Formula	Symmetry	Theory	Mean Bader basin volume V_Bader of Na [Å³]	Mean Bader basin volume V_Bader of La [Å³]	Mean Bader basin volume V_Bader of Se [Å³]
NaLa4Se5	I4/m	r2SCAN+rVV10	9.3	23.3	35.2